Simulation summary

reaction Ni(CH2CHCH2)(Cp)* → Ni(CH2CHCH2)* + (Cp)* on Si-terminated NiSi2(111)
functional: rev-vdW-DF2
remark: DFT didn't follow the whole path
breaking Ni-C bond distance at the TS: 2.10 angstrom
magnitude of the imaginary frequency at the transition state in the rigid-slab approximation: 67 cm^-1
q_ads(TS), net Bader charge: -0.67 e
ZPE correction to Ea,fwd: -0.03 eV

surface reaction Ni(CH2CHCH2)2_ads → Ni(CH2CHCH2)_ads + CH2CHCH2_ads at the Al/Ni-terminated (110) surface of NiAl
functional: rev-vdW-DF2
breaking Ni-C bond distance at the TS: 2.50 angstrom
magnitude of the imaginary frequency at the transition state in the rigid-slab approximation: 38 cm^-1
q_ads(TS), net Bader charge: -1.02 e
ZPE correction to Ea,fwd: 0.01 eV

reaction Ni(EtCp)* → Ni* + (EtCp)* on Ni-terminated δ-Ni2Si(100) (axes b < a < c)
functional: rev-vdW-DF2
breaking Ni-C bond distance at the TS: 2.88 angstrom
magnitude of the imaginary frequency at the transition state in the rigid-slab approximation: 44 cm^-1
q_ads(TS), net Bader charge: -0.46 e
ZPE correction to Ea,fwd: -0.04 eV